At the r²SCAN+rVV10 level, MoNb2S6 (space group C2/m, #12) shows a colour CIELAB (L*) of 71, a colour CIELAB (a*) of -7, a colour CIELAB (b*) of 10 and a colour CIELAB (C*) of 13.